DFT results

| compound | space group | case | method | E_vac − E_CBM [eV] |
|---|---|---|---|---|
| GaAl4As5 | I-4 | (100) surface, 9.0 Å film | PBEsol | 4.39 |